Simulation summary

r2SCAN meta-GGA predicts that trigonal Ca3Pt9GeB2 (space group P-3m1, no. 164) has a formation energy of -0.75 eV per atom.
r2SCAN+rVV10 predicts that monoclinic CsNiNpSe3 (cesium nickel neptunium selenide) (space group P21/m, no. 11) has a formation energy of -1.30 eV per atom.
r2SCAN meta-GGA gives monoclinic Pt5As2 (platinum arsenide) (space group C2/c, no. 15) a formation energy of -0.27 eV per atom.
r2SCAN+U predicts that Ra3CoTa2O9 (space group P-3m1) has a formation energy of -3.05 eV per atom.
r2SCAN meta-GGA predicts that tetragonal Zr2NbRu5B2 (zirconium niobium ruthenium boride) (space group P4/mbm, no. 127) has a formation energy of -0.69 eV per atom.
r2SCAN+rVV10 gives Ba4Sb2N (space group I4/mmm) a formation energy of -1.10 eV per atom.
r2SCAN meta-GGA gives tetragonal LiPr2AgO2Se2 (space group P-4m2, no. 115) a formation energy of -2.34 eV per atom.
r2SCAN+rVV10 predicts that trigonal GeSb4Te6S (space group P-3m1, no. 164) has a formation energy of -0.14 eV per atom.
r2SCAN meta-GGA predicts that LiCaGdSe3 (space group C2/m) has a formation energy of -2.01 eV per atom.
r2SCAN meta-GGA gives Rb2H(BH4) (space group Imm2) a formation energy of -0.36 eV per atom.
r2SCAN meta-GGA predicts that hexagonal intermetallic TmNi3Ga2 (space group P6/mmm, no. 191) has a formation energy of -0.57 eV per atom.
r2SCAN meta-GGA gives tetragonal rubidium tetrafluoroaluminate (RbAlF4) (space group I4/mcm, no. 140) a formation energy of -3.65 eV per atom.
r2SCAN meta-GGA gives orthorhombic intermetallic Y3NiSn2 (space group Pnma, no. 62) a formation energy of -0.77 eV per atom.
r2SCAN meta-GGA gives Sc3AgS (space group Pnma) a formation energy of -0.95 eV per atom.
r2SCAN meta-GGA gives monoclinic LiAgSb2Se4 (space group P2/m, no. 10) a formation energy of -0.45 eV per atom.
r2SCAN meta-GGA predicts that tetragonal La2Ni4RhGe3 (lanthanum nickel rhodium germanide) (space group P-4m2, no. 115) has a formation energy of -0.60 eV per atom.
r2SCAN+rVV10 gives triclinic C3H10ClN3S (space group P-1, no. 2) a formation energy of -0.31 eV per atom.
r2SCAN+U gives triclinic HgIn2UI6 (mercury indium uranium iodide) (space group P1, no. 1) a formation energy of -0.74 eV per atom.
r2SCAN+rVV10 gives trigonal HgGeS (space group P3m1, no. 156) a formation energy of -0.12 eV per atom.
r2SCAN+rVV10 predicts that K2NiTiSe4 (space group C2/c) has a formation energy of -1.14 eV per atom.
r2SCAN meta-GGA predicts that hexagonal V3WS6 (vanadium tungsten sulfide) (space group P6322, no. 182) has a formation energy of -0.95 eV per atom.
r2SCAN+U gives trigonal Tl3CdNi2F9 (thallium cadmium nickel fluoride) (space group P-3m1, no. 164) a formation energy of -2.21 eV per atom.
r2SCAN meta-GGA predicts that orthorhombic intermetallic V12PtSn3 (space group Pmmm, no. 47) has a formation energy of -0.20 eV per atom.
r2SCAN+rVV10 predicts that orthorhombic Fr2FeS2 (francium iron sulfide) (space group Ibam, no. 72) has a formation energy of -1.06 eV per atom.
r2SCAN meta-GGA gives tetragonal intermetallic Hf2ZrGa (space group P4/mmm, no. 123) a formation energy of -0.28 eV per atom.
r2SCAN meta-GGA gives monoclinic pentacopper silicide (Cu5Si) (space group Cm, no. 8) a formation energy of -0.01 eV per atom.
r2SCAN meta-GGA gives orthorhombic intermetallic Y2Pd3Ga5 (space group Cmc21, no. 36) a formation energy of -0.79 eV per atom.
r2SCAN meta-GGA gives orthorhombic LaY4S6 (lanthanum yttrium sulfide) (space group Cmcm, no. 63) a formation energy of -2.38 eV per atom.
r2SCAN meta-GGA predicts that hexagonal Hf5FeSb3 (hafnium iron antimonide) (space group P-62m, no. 189) has a formation energy of -0.48 eV per atom.
r2SCAN meta-GGA predicts that HfFe4P2 (space group P42/mnm) has a formation energy of -0.57 eV per atom.
r2SCAN meta-GGA predicts that orthorhombic intermetallic Ru3Rh5 (space group Pmm2, no. 25) has a formation energy of 0.01 eV per atom.
r2SCAN+rVV10 gives monoclinic Rb2OsBr4F2 (space group C2/m, no. 12) a formation energy of -1.57 eV per atom.